When PtCuGa4 (P4/mmm, No. 123) is calculated with DFT (r2SCAN), the Bader volume averaged over Pt sites is 23.4 Å³, the Bader volume averaged over Cu sites is 15.3 Å³ and the Bader volume averaged over Ga sites is 15.4 Å³.